Calculated properties

Within HSE, orthorhombic ScCoRu (Imma) is found to have a calculated band gap Eg of 0.00 eV. tetragonal TiSiTe (P4/nmm) was studied in r2SCAN+rVV10, where its mean Ti Bader volume equals 10.6 Å³, its mean Si Bader volume equals 17.4 Å³ and its mean Te Bader volume equals 32.4 Å³. ScGa2AlO6 (C2/c) was studied in r²SCAN, where its 3d-projected electron count per Sc site in the occupied bands equals 1.2, its centre of gravity of the occupied Sc 3d states with respect to the top of the valence band equals -2.92 eV, its 4s-projected electron count per Ga site in the occupied bands equals 0.5, its centre of gravity of the occupied Ga 4s states with respect to the top of the valence band equals -5.81 eV, its 4p-projected electron count per Ga site in the occupied bands equals 0.8 and its centre of gravity of the occupied Ga 4p states with respect to the top of the valence band equals -3.61 eV. monoclinic Ca2CuWO6 (P21/c) was studied in r2SCAN+U, where its Néel temperature equals 13 K, its magnetic transition temperature from mean-field theory (MFT) equals 23 K, its ΘCW equals -25 K, its bandwidth of the spin-wave dispersion equals 12 meV, its fastest spin-wave speed equals 12 km s⁻¹ and its slowest magnon speed equals 3.5 km s⁻¹. monoclinic C8H6F8N4O8 (P21/c) was studied in r2SCAN+rVV10, where its formation energy from the elements equals -0.84 eV/atom. Within r²SCAN, tetragonal Ca7Ni4Ge13 (P4/m) is found to have a Ca 3d projected DOS at the Fermi level (states/eV per Ca atom) of 0.28, a Ni 3d projected DOS at the Fermi level (states/eV per Ni atom) of 0.52, a Ge 4s projected DOS at the Fermi level (states/eV per Ge atom) of 0.046 and a Ge 4p projected DOS at the Fermi level (states/eV per Ge atom) of 0.38. Within r²SCAN, tetragonal CsBaPuO4 (I4mm) is found to have an energy above hull (E_hull) of 18 meV per atom, a cohesive energy Ec of 5.30 eV/atom, a density of 7.02 g/cm3 and a formation energy E_f calculated with spin–orbit coupling (SOC) of -2.868 eV/atom. tetragonal Mg2AgGe (P4/mmm) was studied in r²SCAN, where its Ge-site Vzz equals -2.31 ×10²¹ V/m², its η of the EFG at Ge equals 0.00, its size of the Ge NMR quadrupolar coupling CQ equals 10.9 MHz and its highest Ge NQR frequency equals 1.82 MHz. Within r2SCAN+SOC, PaTeClO6 (Imma) is found to have a valence-band spin-splitting energy of 0.00 meV, a valence-band linear Rashba/Dresselhaus spin-splitting coefficient of 0.00 eV Å, a magnitude of the conduction-band spin splitting of 0.00 meV and a conduction band spin splitting parameter αc of 0.00 eV Å. Zr3Ti2Au3 (P63/mcm) was studied in r²SCAN, where its density of states at the Fermi level with spin-orbit coupling equals 0.74 per eV per atom. tetragonal Y2ScPt3Si4 (P-4m2) was studied in r²SCAN, where its perceptual lightness L* equals 75, its a* value equals 2, its CIELAB b* equals 7 and its C*ab equals 7. HP-clinoenstatite magnesium metasilicate was studied in HSE, where its calculated band gap Eg equals 6.64 eV. When MgSiO3 (enstatite, Pbca) is measured, the band gap is 8.8 eV (300 K, normal-incidence specular reflectance). Within r2SCAN+rVV10, orthorhombic TlPb3S4 (Pmmm) is found to have an atomic volume of 25.7 Å³ per atom. SrEuMnO4 (I4mm) was studied in r2SCAN+U, where its formation energy from the elements equals -2.85 eV/atom. Within HSE, C4H8CaO10P2 (P2/c) is found to have a calculated min. direct gap of 6.98 eV and a bandgap calculated with spin–orbit coupling (SOC) of 6.96 eV. MgMnF6 (P-31c) was studied in r2SCAN+U, where its net spin moment equals 0.00 μB per atom. Within r²SCAN, monoclinic BaRhGe (P21/c) is found to have a spectral reflectance R(λ) at 450 nm of 43 %, a spectral reflectance R(λ) at 550 nm of 41 %, a spectral reflectance R(λ) at 633 nm of 44 % and a spectral reflectance R(λ) at 650 nm of 45 %. orthorhombic Co4NiPt (Pmmm) was studied in r²SCAN, where its interband ε2 averaged over 800–2500 nm equals 51. Within r2SCAN+SOC, monoclinic CdIn2Br2Cl2 (C2/m) is found to have a r2SCAN band gap with spin-orbit coupling of 2.46 eV. hexagonal ScMn6P4 (P-6m2) was studied in r²SCAN, where its nearest-neighbour bond length d(Mn–P) equals 2.31 Å and its nearest-neighbour bond length d(Sc–P) equals 2.75 Å. Within r²SCAN, cubic Sc3Cu3Sb4 (I-43d) is found to have a ΔE(VB1–VB2) of 0.00 eV. Within r2SCAN+rVV10 shifted to the HSE06 gap, rhombohedral KGeSb (R3m) is found to have a RI (long-wavelength limit) of 3.21, an optical permittivity ε_opt of 10.3, a RI at 589 nm of 4.11, a long-wavelength birefringence of 0.593, a birefringence (λ = 589 nm) of 1.492 and an energy at which direct absorption first reaches 1 per micrometre of 1.45 eV. Within r²SCAN, ZrTi2Ni3PdAs4 (Pm) is found to have a formation energy from the elements of -0.78 eV/atom. Sb-121 Mossbauer data on tetragonal Ni5SiSb (P4/mmm) was studied in r²SCAN, where its Sb isomer shift relative to InSb equals 3.36 mm/s and its Mössbauer quadrupole coupling of antimony equals 0.02 mm/s. Within r²SCAN, Ti2Fe3 (I4/mmm) is found to have a dip position in the reflection spectrum of 480 nm and a reflectivity at the bottom of the spectral dip of 50 %. Within r²SCAN, monoclinic LaEr3S6 (P21/m) is found to have an electron mass parallel to the b-axis of 0.43 m0, an electron m* at 15° relative to [101] of 0.84 m0 and an electron m* at 16° relative to [10−1] of 1.4 m0. Within r2SCAN+rVV10, trigonal La2SeS2 (P-3m1) is found to have a ΔE(VB1–VB2) of 0.49 eV. Within r²SCAN, Tb2Ti3Si4 (P41212) is found to have a G-modulus of 83.5 GPa, a modulus of elasticity of 203 GPa, a Poisson coefficient of 0.21, a density of 5.89 g/cm3, a modulus of hydrostatic compression of 118 GPa and a universal anisotropy factor AU of 0.11. Within r²SCAN, tetragonal CsCuC2 (P42/mmc) is found to have a bulk/shear modulus ratio of 2.49, a vl of 3.74 km s⁻¹, a transverse elastic wave velocity vt of 1.91 km s⁻¹, a mean sound velocity vm of 2.14 km s⁻¹, a Debye temp. of 210 K and a minimum lattice contribution to the thermal conductivity of 0.46 W/mK. Within r²SCAN, cubic Tl3PaF8 (Pm-3m) is found to have a r2SCAN gap without SOC of 3.60 eV. Within r²SCAN, tetragonal SrRhGa6 (P4/mmm) is found to have a calculated band gap Eg of 0.00 eV. monoclinic V8C3N2 (C2/m) was studied in r²SCAN, where its bare conduction-electron plasma energy Ep equals 3.11 eV, its lowest principal unscreened plasma frequency equals 2.65 eV, its lowest plasmon excitation energy equals 14.13 eV, its solar absorptance of an opaque sample equals 41 %, its visible light transmission (VLT) through a 10 nm film equals 17 % and its width of the hyperbolic frequency range equals 0.00 eV.